formula & symmetry & theory & nearest-neighbour Pt–Pt distance [angstrom] & nearest-neighbour bond length d(Ta–Pt) [angstrom] & nearest-neighbour bond length d(Sc–Pt) [angstrom] \\
\hline
ScTaPt$_{6}$ & P4/mmm & r²SCAN & 2.77 & 2.77 & 2.81 \\